When CHCHCHCHCH(ads) on Ru(0001) is calculated with RPBE//rev-vdW-DF2 (remark: the same calculation in rev-vdW-DF2 missed its lab check), the formation energy (against CH4(g) and H2(g)) is 5.54 eV.
When F_O in a-InGaZnO4 (cooling rate 270 K/ps) (at an O site originally bonded to Ga at 1.88 Å, In at 2.08 Å, Zn at 2.28 Å, In at 2.36 Å, Fermi level at the conduction band minimum, against ½F2 and ½O2) is calculated with HSE06 (relaxed in HSE06) (remark: a learned potential made the glass; not checked against measurements; one site in one model), the formation energy (charge +1) is -0.77 eV.